First-principles data

Lu3Gd5O12 (I212121), at 300 K / r2SCAN / lattice thermal conductivity (a) 10 W/(m K) / lattice thermal conductivity (b) 10 W/(m K) / lattice thermal conductivity (c) 9.9 W/(m K)
ZnTiB2O6 (P21/c), at 600 K / r2SCAN / lattice thermal conductivity (a) 2.2 W/(m K) / lattice thermal conductivity (b) 1.8 W/(m K) / lattice thermal conductivity (c) 2.4 W/(m K)
BaGa2O4 (Ama2), at 300 K / r2SCAN / lattice thermal conductivity (a) 1.4 W/(m K) / lattice thermal conductivity (b) 1.1 W/(m K) / lattice thermal conductivity (c) 1.1 W/(m K)
half-Heusler TiIrAs (F-43m), at 300 K / r2SCAN / lattice thermal conductivity 25 W/(m K) / isotopically pure lattice thermal conductivity 26 W/(m K) / lattice thermal conductivity in 100 nm grains 12 W/(m K) / lattice thermal diffusivity 11 mm²/s / isochoric heat capacity 2.23 MJ/(m³ K) / heat capacity weighted anharmonic linewidth percent of frequency 0.40
lithium zinc germanate (Li2ZnGeO4) (Pmn21), at 600 K / r2SCAN / lattice thermal conductivity 7.6 W/(m K) / isotopically pure lattice thermal conductivity 7.7 W/(m K) / lattice thermal conductivity in 100 nm grains 5.4 W/(m K) / lattice thermal diffusivity 2.1 mm²/s / isochoric heat capacity 3.53 MJ/(m³ K) / heat capacity weighted anharmonic linewidth percent of frequency 2.6
NpAgKS3 (Cmcm), at 300 K / r2SCAN / lattice thermal conductivity (a) 2.7 W/(m K) / lattice thermal conductivity (b) 0.56 W/(m K) / lattice thermal conductivity (c) 2.3 W/(m K)
BiRb3O3 (P213), at 300 K / r2SCAN / lattice thermal conductivity 0.68 W/(m K) / isotopically pure lattice thermal conductivity 0.68 W/(m K) / lattice thermal conductivity in 100 nm grains 0.58 W/(m K) / lattice thermal diffusivity 0.44 mm²/s / isochoric heat capacity 1.55 MJ/(m³ K) / heat capacity weighted anharmonic linewidth percent of frequency 5.5
ZnMg2TeO6 (R3), at 300 K / r2SCAN / lattice thermal conductivity (a) 7.2 W/(m K) / lattice thermal conductivity (b) 7.2 W/(m K) / lattice thermal conductivity (c) 6.9 W/(m K)
BaTm2S4 (Pnma), at 600 K / r2SCAN+rVV10 / lattice thermal conductivity 2.0 W/(m K) / isotopically pure lattice thermal conductivity 2.0 W/(m K) / lattice thermal conductivity in 100 nm grains 1.5 W/(m K) / lattice thermal diffusivity 1.2 mm²/s / isochoric heat capacity 1.65 MJ/(m³ K) / heat capacity weighted anharmonic linewidth percent of frequency 3.4
1T-PtS2 (P-3m1), at 600 K / r2SCAN+rVV10 / lattice thermal conductivity (a) 57 W/(m K) / lattice thermal conductivity (b) 57 W/(m K) / lattice thermal conductivity (c) 2.1 W/(m K)
RuPtYBa3O9 (C2/m), at 300 K / r2SCAN / lattice thermal conductivity 1.9 W/(m K) / isotopically pure lattice thermal conductivity 1.9 W/(m K) / lattice thermal conductivity in 100 nm grains 1.6 W/(m K) / lattice thermal diffusivity 0.82 mm²/s / isochoric heat capacity 2.29 MJ/(m³ K) / heat capacity weighted anharmonic linewidth percent of frequency 2.3
Ca3Mg2FeC6O18 (P-1), at 600 K / r2SCAN+U / lattice thermal conductivity (a) 2.7 W/(m K) / lattice thermal conductivity (b) 2.4 W/(m K) / lattice thermal conductivity (c) 2.5 W/(m K)
MoZnCa2O6 (P21/c), at 600 K / r2SCAN / lattice thermal conductivity (a) 2.1 W/(m K) / lattice thermal conductivity (b) 1.9 W/(m K) / lattice thermal conductivity (c) 2.2 W/(m K)
double perovskite TiCoLa2O6, at 600 K / r2SCAN+U / lattice thermal conductivity (a) 2.4 W/(m K) / lattice thermal conductivity (b) 1.9 W/(m K) / lattice thermal conductivity (c) 2.4 W/(m K)
ordered Ba0.5Ca0.5O (Pnma), at 600 K / r2SCAN / lattice thermal conductivity (a) 1.7 W/(m K) / lattice thermal conductivity (b) 2.4 W/(m K) / lattice thermal conductivity (c) 1.8 W/(m K)
CrCuAgF6 (C2/c), at 300 K / r2SCAN+U / lattice thermal conductivity 1.2 W/(m K) / isotopically pure lattice thermal conductivity 1.2 W/(m K) / lattice thermal conductivity in 100 nm grains 1.1 W/(m K) / lattice thermal diffusivity 0.48 mm²/s / isochoric heat capacity 2.58 MJ/(m³ K) / heat capacity weighted anharmonic linewidth percent of frequency 4.9
CuAgPS4 (I-4), at 300 K / r2SCAN (remark: metallic, and in good metals electrons carry most of the heat; the lattice part leaves out scattering by electrons, so may be too high) / lattice thermal conductivity (a) 1.4 W/(m K) / lattice thermal conductivity (b) 1.4 W/(m K) / lattice thermal conductivity (c) 1.2 W/(m K)
pentacalcium trialuminate (Ca5Al6O14) (Cmc21), at 600 K / r2SCAN / lattice thermal conductivity (a) 2.2 W/(m K) / lattice thermal conductivity (b) 2.1 W/(m K) / lattice thermal conductivity (c) 2.0 W/(m K)
Li2ZnGeSe4 (Pc), at 600 K / r2SCAN / lattice thermal conductivity 2.0 W/(m K) / isotopically pure lattice thermal conductivity 2.0 W/(m K) / lattice thermal conductivity in 100 nm grains 1.4 W/(m K) / lattice thermal diffusivity 1.1 mm²/s / isochoric heat capacity 1.73 MJ/(m³ K) / heat capacity weighted anharmonic linewidth percent of frequency 4.4
BeHgTe2 (I-42d), at 300 K / r2SCAN+rVV10 / lattice thermal conductivity (a) 1.7 W/(m K) / lattice thermal conductivity (b) 1.7 W/(m K) / lattice thermal conductivity (c) 1.6 W/(m K)
CaFe3O5 (Cmcm), at 300 K / r2SCAN+U / lattice thermal conductivity (a) 7.4 W/(m K) / lattice thermal conductivity (b) 5.3 W/(m K) / lattice thermal conductivity (c) 4.6 W/(m K)
Ca2SrO3 (P-3m1), at 300 K / r2SCAN / lattice thermal conductivity (a) 9.5 W/(m K) / lattice thermal conductivity (b) 9.5 W/(m K) / lattice thermal conductivity (c) 8.2 W/(m K)
Fe4TiSi3 (P4/mmm), at 300 K / r2SCAN / lattice thermal conductivity 43 W/(m K) / isotopically pure lattice thermal conductivity 47 W/(m K) / lattice thermal conductivity in 100 nm grains 29 W/(m K) / lattice thermal diffusivity 13 mm²/s / isochoric heat capacity 3.22 MJ/(m³ K) / heat capacity weighted anharmonic linewidth percent of frequency 0.27
barium aluminum tantalate (Ba2AlTaO6) (R-3m), at 300 K / r2SCAN / lattice thermal conductivity 5.0 W/(m K) / isotopically pure lattice thermal conductivity 5.0 W/(m K) / lattice thermal conductivity in 100 nm grains 3.5 W/(m K) / lattice thermal diffusivity 2.1 mm²/s / isochoric heat capacity 2.42 MJ/(m³ K) / heat capacity weighted anharmonic linewidth percent of frequency 1.9
MnLa2O6 (C2/c), at 600 K / r2SCAN+U / lattice thermal conductivity (a) 1.3 W/(m K) / lattice thermal conductivity (b) 1.8 W/(m K) / lattice thermal conductivity (c) 2.0 W/(m K)
Pt3ZnO6 (Cmmm), at 600 K / r2SCAN / lattice thermal conductivity 9.6 W/(m K) / isotopically pure lattice thermal conductivity 9.6 W/(m K) / lattice thermal conductivity in 100 nm grains 6.1 W/(m K) / lattice thermal diffusivity 2.8 mm²/s / isochoric heat capacity 3.38 MJ/(m³ K) / heat capacity weighted anharmonic linewidth percent of frequency 2.5
Ho2Na2B2TeO10 (P21/c), at 300 K / r2SCAN / lattice thermal conductivity 3.4 W/(m K) / isotopically pure lattice thermal conductivity 3.4 W/(m K) / lattice thermal conductivity in 100 nm grains 2.4 W/(m K) / lattice thermal diffusivity 1.4 mm²/s / isochoric heat capacity 2.44 MJ/(m³ K) / heat capacity weighted anharmonic linewidth percent of frequency 2.4
Bi2SrSe4 (R-3m), at 600 K / r2SCAN+rVV10 / lattice thermal conductivity (a) 1.4 W/(m K) / lattice thermal conductivity (b) 1.4 W/(m K)
VTiCrSe4 (Cm), at 600 K / r2SCAN / lattice thermal conductivity 3.0 W/(m K) / isotopically pure lattice thermal conductivity 3.0 W/(m K) / lattice thermal conductivity in 100 nm grains 2.4 W/(m K) / lattice thermal diffusivity 1.5 mm²/s / isochoric heat capacity 2.04 MJ/(m³ K) / heat capacity weighted anharmonic linewidth percent of frequency 2.1
ZrY2O5 (Pnma), at 300 K / r2SCAN / lattice thermal conductivity 6.8 W/(m K) / isotopically pure lattice thermal conductivity 6.8 W/(m K) / lattice thermal conductivity in 100 nm grains 4.7 W/(m K) / lattice thermal diffusivity 2.4 mm²/s / isochoric heat capacity 2.77 MJ/(m³ K) / heat capacity weighted anharmonic linewidth percent of frequency 1.9
La2SiO4CN2 (P21/c), at 300 K / r2SCAN / lattice thermal conductivity (a) 1.4 W/(m K) / lattice thermal conductivity (b) 1.4 W/(m K) / lattice thermal conductivity (c) 1.3 W/(m K)
UP2S7 (Fddd), at 600 K / r2SCAN+rVV10 / lattice thermal conductivity (a) 0.48 W/(m K) / lattice thermal conductivity (b) 0.73 W/(m K) / lattice thermal conductivity (c) 1.1 W/(m K)